PBEsol run on W3VCN (Imm2), -3% biaxial strain in the (010) plane (remark: without LO-TO splitting) finished: top zone-centre optical mode = 839 cm^-1
HSE06 run on 2H-barium nickelate (P63/mmc) (remark: without LO-TO splitting) finished: top zone-centre optical mode = 667 cm^-1
PET-OMat-S (machine-learned potential) run on barium tritelluride (C2/m) (remark: without LO-TO splitting) finished: top zone-centre optical mode = 117 cm^-1
r2SCAN run on YPtAuAg (I-4m2) (remark: without LO-TO splitting) finished: top zone-centre optical mode = 185 cm^-1